hydroxylated In2O3 (bixbyite) (111), 3.4 bridging OH/nm^2, reaction O-H* + (O)2InMe* → (O)3In* + CH4 (later ligand exchange; following O-H* + InMe3 → O-InMe2* + CH4 and then O-H* + O-InMe2* → (O)2InMe* + CH4; the grafted In is bonded to three O of the surface), periodic surface cell, 1.78 nm² by r2SCAN+rVV10 (remark: charge probably enters the slab's conduction band, so it's sensitive to the k-mesh and method; the saddle covers only a later part of the step) => net charge of the reacting O atom from Bader analysis of the transition state -0.78 e, net charge of the reacting H atom from Bader analysis of the transition state 0.21 e, net charge of the reacting In atom from Bader analysis of the transition state 1.79 e, net charge of the reacting C atom from Bader analysis of the transition state -0.11 e
GaN(0001) surface with OH on three out of every four top Ga atoms and H2O on the fourth, reaction O-H* + InMe3 → O-InMe2* + CH4 (first ligand exchange), periodic surface cell, 1.05 nm² by r2SCAN+rVV10 (remark: other bonds change too; the polar slab has an unscreened field) => net charge of the reacting O atom from Bader analysis of the transition state -1.28 e, net charge of the reacting H atom from Bader analysis of the transition state 0.52 e, net charge of the reacting In atom from Bader analysis of the transition state 1.41 e, net charge of the reacting C atom from Bader analysis of the transition state -0.51 e
amorphous SiO2 with 1.4 × 10¹⁴ free OH groups/cm², etch step (*O)SiF3 + HF(g) + NH3(g) → *OH + NH3(g) + SiF4(g) (HF breaking the last Si-O back bond, with NH3 as the proton's relay; once the site has reacted with 2 HF), surface Si with pre-reaction bonds to F of 1.56, 1.57 and 1.58 Å and to O of 1.59 Å, of which the 1.59 Å one breaks, lateral cell area 1.45 nm² by r2SCAN+rVV10 (remark: one patch of a glass that a learned potential made; one site of one small amorphous model; the saddle covers only a later part of the step; the surface is metastable, as it has a lower form; charges from the smooth valence density) => Bader charge QB (reacting O, TS) -1.50 e, Bader charge QB (reacting Si, TS) 3.29 e, Bader charge QB (reacting F, TS) -0.83 e, Bader charge QB (reacting N, TS) -1.28 e
bare Ni(111), reaction H2O → OH* + H* (dissociative adsorption), 0.83 nm² cell by r2SCAN+rVV10 => net charge of the reacting O atom from Bader analysis of the transition state -1.04 e, net charge of the reacting H atom from Bader analysis of the transition state 0.02 e
bare a-Al2O3 slab, ligand transfer O* + COCl2 → O-COCl* + Cl*, which hands Cl to a top Al atom (originally bonded to 3 O), 1.11 nm^2 surface supercell by r2SCAN+rVV10 (remark: one patch of a glass that a learned potential made; the saddle covers only a later part of the step) => Bader charge of the reacting O atom in the activated complex -1.43 e, Bader charge of the reacting Al atom in the activated complex 2.57 e, Bader charge of the reacting C atom in the activated complex 1.70 e, Bader charge of the reacting Cl atom in the activated complex -0.59 e